Calculated properties

When a polar orthorhombic Hf0.5Zr0.5O2(111) thin film (space group Pca2_1) with rhodium (111) top and bottom electrodes shorted together (6 cation planes thick, ordered alloy, fcc Rh strained to fit the film, abrupt single-domain model, polarization counted from cubic fluorite, with 1/2 N added for each outermost cation at its top interface, polarized away from the top interface, at the interface that the polarization points away from) is calculated with r²SCAN+rVV10 (remark: not checked against measurements), the areal density of Hf(film)–Rh(electrode) contacts is 8.8 per nm², the shortest contact distance between film Hf and electrode Rh atoms is 3.22 Å, the average Hf(film)–Rh(electrode) contact distance is 3.45 Å, the areal density of Zr(film)–Rh(electrode) contacts is 8.8 per nm², the shortest contact distance between film Zr and electrode Rh atoms is 3.39 Å and the average Zr(film)–Rh(electrode) contact distance is 3.54 Å.